DFT results

Mn2HfWO8 (Cmmm)
functional: PBEsol
unit-cell parameter a: 6.489 angstrom
b-axis lattice constant: 6.971 angstrom
unit-cell edge length c: 5.972 angstrom
density: 7.379 g/cm³
avg. NN distance r$_{NN}$: 1.931 angstrom

hafnium titanium chromium nitride HfTi$_2$Cr$_2$N$_5$ (R3m, #160)
functional: r2SCAN
unit-cell parameter a: 3.042 angstrom
unit-cell edge length c: 36.28 angstrom
density: 7.680 g/cm³
avg. NN distance r$_{NN}$: 2.112 angstrom
shortest bond length from Cr to its first coordination sphere: 2.066 angstrom
maximum distance from Cr to its first-shell neighbors: 2.131 angstrom